First-principles data

AlGa2InSe6 (C2/c, no. 15)
functional: HSE06
lattice constant a: 12.64 Å
lattice constant b: 11.58 Å
lattice parameter c: 6.686 Å
crystallographic density Dx: 5.250 g/cm³
average distance from each atom to its closest neighbor: 2.451 Å
conventional-cell β: 102.6 °